First-principles data

Calculations on MgCdSSe (R3m) with r2SCAN yield a lattice constant a of 4.165 Å, a lattice parameter c of 20.52 Å, a D$_{calc}$ of 4.005 g/cm^3, an avg. NN distance r$_{NN}$ of 2.529 Å, a minimum distance from S to its nearest neighbors of 2.499 Å and a longest S–neighbour distance in the first coordination sphere of 2.549 Å.
With PBEsol, we obtain for CoNiP (P-62m) (on the lattice of RhNiP) an avg. NN distance r$_{NN}$ of 2.238 Å and a mean distance d$_{avg}$ of the 11 nearest atoms from the Co site of 2.586 Å.
Calculations on ordered Si$_{0.5}$Ge$_{0.5}$ (P6$_3$/mmc, #194) with HSE06 (remark: doubtful: it includes the strain energy of another functional's geometry) yield a formation enthalpy of 0.46 eV/atom.
Calculations on rubidium sodium arsenide (RbNa$_2$As) (R$\bar{3}$m, #166) with r2SCAN+D3(BJ) yield a calculated E$_{gap}$ of 0.42 eV.
Calculations on MgZnPt2O6 (R3) with r2SCAN yield a lowest optical-branch frequency at the BZ center (negative for an imaginary mode) of 141.1 cm^-1, a mean high-frequency relative permittivity of 8.587 and a zero-frequency electronic refractive index (directional average) of 2.930.
Calculations on intermetallic Ti$_3$Ru (Immm, #71) with HSE06 yield a density of states N(E) averaged over approximately E$_F$ ± 0.2 eV of 0.741 states/eV per atom and a Fermi velocity averaged over the Fermi surface of 3.173 10⁵ m/s.
With r2SCAN, we obtain for intermetallic Ni$_2$In$_3$Sn (Fmm2, #42) a D$_{calc}$ of 8.708 g/cm^3, an avg. NN distance r$_{NN}$ of 2.719 Å, an average bond length from In to its 15 closest atoms of 3.166 Å and an average bond length from Sn to its 15 closest atoms of 3.165 Å.
With MS0, we obtain for ordered Ti$_2$BiSb$_{2.5}$As$_{0.5}$ (Amm2, #38) (+2.4% biaxial strain in the (010) plane, other dimensions held) a density of states N(E) averaged over approximately E$_F$ ± 0.4 eV of 0.460 states/eV per atom.
With HSE06, we obtain for KLaGeF$_6$ (P3, #143) a CBM effective mass of 1.17 m_0.
Calculations on MgZn3SeTe2S (Pm) with HSE06 yield a cell volume per atom of 26.1 Å3/atom.
With HSE06, we obtain for magnesium tin bromide (MgSnBr$_6$) (R$\bar{3}$, #148) a calculated E$_{gap}$ of 2.29 eV.
With PBEsol, we obtain for CaSbO$_2$Cl (P2$_1$/m, #11) (+2% biaxial strain in the (001) plane) a cell volume per atom of 19.1 Å3/atom.